With r2SCAN+U, we obtain for triclinic perovskite BiNiO3 (-112) (terminated by a half layer of O over a half layer of O, 2 O and O) a moment within spheres of topmost atoms (Ni) of 1.61 μB.
Calculations on GePdU (101) (space group Pnma) (terminated by PdGe over U2PdGe) with r²SCAN yield an outer atoms move out from slab middle (Pd) of -0.34 Å and an outer atoms move out from slab middle (Ge) of -0.16 Å.
Calculations on Si_i in Mg2O4Si (space group Cmc21) with DD-RSH-CAM (remark: further charges may be stable) yield a transition level above valence band (+4/+2) of 4.03 eV, a transition level below conduction band (+4/+2) of 4.67 eV, a transition level above valence band (+2/0) of 6.17 eV and a transition level below conduction band (+2/0) of 2.54 eV.
Calculations on the (010) surface of Ca3Au (space group Pnma) (ending in Ca over CaAu) with r²SCAN yield a surface energy of 0.53 J/m².
Calculations on the (100) surface of Na2Mg2NiH6 (space group Pnma) (ending in 2 H over Na) with r²SCAN yield a calculated gap at face of 1.96 eV.
With DD-RSH-CAM, we obtain for Cr on Al's site in Sr5CaAl2O8F2 (space group Fmm2) a transition level above valence band (0/-1) of 5.29 eV, a transition level below conduction band (0/-1) of 2.52 eV, a transition level above valence band (-1/-2) of 6.71 eV, a transition level below conduction band (-1/-2) of 1.10 eV, a transition level above valence band (-2/-3) of 7.59 eV and a transition level below conduction band (-2/-3) of 0.22 eV.
Calculations on S_Cd in Cd4STe3 (space group Pmm2) (Wyck. 1a, frac. coords. 0 0 0) with DD-RSH-CAM yield a transition level above valence band (+2/+1) of 0.07 eV, a transition level below conduction band (+2/+1) of 1.63 eV, a transition level above valence band (+1/0) of 0.40 eV, a transition level below conduction band (+1/0) of 1.30 eV, a transition level above valence band (0/-2) of 1.36 eV and a transition level below conduction band (0/-2) of 0.34 eV.
Calculations on the (100) face of kyanite (Al2O5Si) (space group P-1) (terminated by O (out of AlO) over Al (out of AlO) and O, from the bulk band edges) with HSE06 yield an ionization potential of 9.29 eV.